{"compound": "Zr₂TaWC₄", "space_group": "P2/m", "system": "molybdenum atom occupying a tantalum lattice site (MoTa), 1 of 4 replaced", "method": "DFT (PBEsol)", "density of states within about 0.4 eV of the Fermi energy [states/eV per atom]": 0.306}
{"compound": "Mn₂Fe₃Ga₃", "space_group": "Pmmm", "system": "neutral iron vacancy defect (VFe) (site 2 of 3), 32 atoms/cell", "method": "r2SCAN meta-GGA", "density of states within about 0.4 eV of the Fermi energy [states/eV per atom]": 0.536, "spin polarisation near the Fermi level [%]": -25.74, "maximum spin magnetic moment on a single atom [Bohr magnetons]": 3.428}
{"compound": "W₄Ru₃Ir", "space_group": "Fmm2", "method": "DFT (PBEsol)", "density of states within about 0.4 eV of the Fermi energy [states/eV per atom]": 0.969, "E_mix (ref. WIr and WRu, both Pmma) [meV per atom]": -3.524}
{"compound": "RhPt₄Al₅", "space_group": "P4/m", "method": "r2SCAN meta-GGA", "heat of formation [eV per atom]": -1.0}
{"compound": "UOs₂(10-10) slab", "space_group": "P6₃/mmc", "system": "9.3-Å-thick slab", "method": "PET-MAD-S 1.6 (machine-learned potential)", "surface formation energy [J m⁻²]": 2.6}
{"compound": "monoclinic Pt₃Si", "method": "MS-PBEl", "theoretical bandgap [eV]": 0.0}
{"compound": "Ba₂MgAu", "space_group": "P4/mmm", "method": "DFT (PBEsol)", "compression modulus [GPa]": 25}
{"compound": "Sr2Rh3CuGa4", "space_group": "P-4m2", "system": "neutral H interstitial, 30-atom cell", "method": "DFT (PBEsol)", "density of states within about 0.4 eV of the Fermi energy [states/eV per atom]": 0.504}
{"compound": "NaLiMn₂Cl₆", "space_group": "R3", "method": "DFT-LDA", "remark": "doubtful: it includes the strain energy of another functional's geometry", "E_mix (ref. NaMnCl₃ and LiMnCl₃, both R-3) [meV per atom]": 4.604}
{"compound": "La3PbC", "space_group": "R-3m", "system": "In substituting for Pb, 1 in 7", "method": "r2SCAN meta-GGA", "density of states within about 0.4 eV of the Fermi energy [states/eV per atom]": 0.497}
{"compound": "RbKS(001) slab", "space_group": "Pnma", "system": "9.4-Å-thick slab", "method": "HSE06 hybrid DFT", "theoretical minimum direct band gap [eV]": 2.476}
{"compound": "Fr₂SnI₄", "space_group": "I4/mmm", "method": "r2SCAN meta-GGA", "mean atomic volume [Å^3/atom]": 54}
{"compound": "Hg₂ZnTe₃", "space_group": "I-4m2", "system": "bismuth atom occupying a tellurium lattice site (BiTe) (next to 4 Hg), 1 of 15 replaced", "method": "r2SCAN+D4+SOC", "remark": "doubtful: it includes the strain energy of another functional's geometry", "substitution energy [eV]": 1.3}
{"compound": "Ga2PbBr6", "space_group": "R3", "system": "Sn substituting for Ga (site 1 of 2), 1 in 8", "method": "HSE06+D3(BJ)", "theoretical widest band gap in the vicinity of the Fermi level [eV]": 1.749, "theoretical energy of the lowest unoccupied state relative to the highest occupied state [eV]": 1.198, "total spin magnetic moment of the cell [Bohr magnetons]": 1, "maximum spin magnetic moment on a single atom [Bohr magnetons]": 0.253}
{"compound": "MoNi₂Zn(110) slab", "space_group": "P4/mmm", "system": "7.4-Å-thick slab", "method": "DFT-LDA", "density of states within about 0.2 eV of the Fermi energy [states/eV per atom]": 0.721}
{"compound": "SrAuP(100) slab", "space_group": "Cmc2₁", "system": "12.0-Å-thick slab", "method": "MS1", "E_vac − E_CBM [eV]": 3.5}
{"compound": "Al₇P₃AsSb₃", "space_group": "R3m", "system": "sulfur atom occupying a phosphorus lattice site (SP) (site 2 of 3), 1 of 9 replaced", "method": "PET-OMat-S (machine-learned potential)", "substitution energy [eV]": 0.2}
{"compound": "ZnFePO5", "space_group": "P-1", "system": "Sb substituting for P, 1 in 4", "method": "HSE06 hybrid DFT", "substitution energy [eV]": 5.2}
{"compound": "Ga₇AlN₅P₃", "space_group": "P3m1", "system": "arsenic atom occupying a nitrogen lattice site (AsN) (site 5 of 5), 1 of 15 replaced", "method": "DFT (PBEsol)", "density of states within about 0.4 eV of the Fermi energy [states/eV per atom]": 0.050}
{"compound": "Lu₂BiO₂(101) slab", "space_group": "I4/mmm", "system": "7.2-Å-thick slab", "method": "HSE06 hybrid DFT", "theoretical bandgap [eV]": 0.0, "expt.": "bulk Lu2BiO2 (ThCr2Si2 type, I4/mmm): band gap = 0 eV (a metal, no gap)"}
{"compound": "CaCu₂Al", "space_group": "P6₃/mmc", "method": "r2SCAN+D4", "remark": "doubtful", "density of states within about 0.4 eV of the Fermi energy [states/eV per atom]": 0.432}
{"compound": "Ca₃S₅O", "space_group": "Imm2", "method": "HSE06 hybrid DFT", "theoretical bandgap [eV]": 2.0}
{"compound": "HfSn₂SiO₈", "space_group": "Immm", "system": "neutral antisite hafnium on the tin sublattice (HfSn), 24 atoms/cell", "method": "r2SCAN meta-GGA", "avg. 1NN radial relaxation around the defect (+ outward, − inward) [Å]": 0.004, "largest displacement magnitude among host-lattice atoms [Å]": 0.030}
{"compound": "PdGaAl", "space_group": "I4mm", "method": "SevenNet-l3i5 (machine-learned potential)", "arithmetic mean of the Voigt and Reuss shear moduli [GPa]": 12.80, "Hill Young's modulus EH [GPa]": 37.18, "elastic constant C11 [GPa]": 130.0, "elastic constant C12 [GPa]": 126.8, "elastic constant C13 [GPa]": 123.9, "elastic constant C33 [GPa]": 164.8}
{"compound": "Cd₆Zn₃HgSe₂Te₈", "space_group": "Pm", "method": "DFT (PBEsol)", "E_mix (ref. Cd₃Hg₂SeTe₄ and Cd₃Zn₂SeTe₄, both R3m) [meV per atom]": 0.717}
{"compound": "Ag₃CuIn₃(10-11) slab", "space_group": "P6₃/mmc", "system": "7.6-Å-thick slab", "method": "HSEsol", "remark": "doubtful: it includes the strain energy of another functional's geometry", "surface formation energy [J m⁻²]": 0.8}
{"compound": "La₃RuSn", "system": "(010) thin film, thickness: approx. 7 Å, indexing: ordered cell, substitution: Lu for outermost La", "method": "DFT-LDA", "density of states within about 0.2 eV of the Fermi energy [states/eV per atom]": 1.121}
{"compound": "Pd₃Ni(0001) slab", "space_group": "P6₃/mmc", "system": "6.6-Å-thick slab", "method": "r2SCAN meta-GGA", "maximum spin magnetic moment on a single atom [Bohr magnetons]": 1.217}
{"compound": "In2Ga5As2Sb5", "space_group": "Imm2", "system": "Te substituting for As, 1 in 4", "method": "optB86b-vdW", "remark": "doubtful: it includes the strain energy of another functional's geometry", "substitution energy [eV]": 0.2}
{"compound": "Pd8AgTe2", "space_group": "C2/m", "method": "r2SCAN-L", "density of states within about 0.4 eV of the Fermi energy [states/eV per atom]": 0.525}
{"compound": "Nb₂ReWSe₈", "space_group": "Cm", "method": "HSE06+D3(BJ)", "remark": "doubtful: it includes the strain energy of another functional's geometry", "heat of formation [eV per atom]": -0.8}
{"compound": "Y₅Ru₄Ni(101) slab", "space_group": "P4/mmm", "system": "13.2-Å-thick slab", "method": "HSE06 hybrid DFT", "remark": "doubtful: it includes the strain energy of another functional's geometry", "surface formation energy [J m⁻²]": 2.0}